First-principles data

## Li1 Np1 Rb1 Te3 (No. 63)
r2SCAN+rVV10 results
magnetic moment: 0.00 μB/atom

## Co2 Mg1 Y2 (No. 15)
r²SCAN results
magnetic moment: 0.00 μB/atom

## Y6RhBr10 (P-1)
r2SCAN+rVV10 results
magnetic moment: 0.06 μB/atom

## Mn2CrAl (Fm-3m)
r²SCAN results
magnetic moment: 1.09 μB/atom